DFT results

orthorhombic Zr$_{2}$ScAs (space group Cmcm) was studied in GGA-PBEsol, where its lowest zone-center optical phonon frequency (negative if imaginary) equals 98.97 1/cm.

Within GGA-PBEsol, monoclinic In$_{4}$AgAuNi$_{2}$ (space group P2/m) is found to have a lowest zone-center optical phonon frequency (negative if imaginary) of 47.60 1/cm.

tetragonal Cu$_{3}$Pt$_{2}$ (space group I4/mmm) was studied in PET-MAD-S 1.6 (machine-learned potential), where its lowest zone-center optical phonon frequency (negative if imaginary) equals 76.57 1/cm.

CS2 (space group Cmce) was studied in r2SCAN+D3(BJ), where its lowest zone-center optical phonon frequency (negative if imaginary) equals 38.88 1/cm.

monoclinic Al$_{4}$Ga$_{3}$InAs$_{8}$ (space group C2) was studied in PET-MAD-S 1.6 (machine-learned potential), where its lowest zone-center optical phonon frequency (negative if imaginary) equals 54.17 1/cm.

orthorhombic Al$_{3}$CuIr$_{4}$ (space group Pmmm) was studied in SevenNet-0 (machine-learned potential), where its lowest zone-center optical phonon frequency (negative if imaginary) equals 52.14 1/cm.

C2H12Ga2N2 (space group P21/c) (at 8 GPa) was studied in r2SCAN+D3(BJ), where its lowest zone-center optical phonon frequency (negative if imaginary) equals 49.19 1/cm.

monoclinic Ge$_{3}$Si (space group P2$_{1}$/m) (under biaxial strain of -1% in the (001) plane) was studied in r²SCAN, where its lowest zone-center optical phonon frequency (negative if imaginary) equals 52.48 1/cm.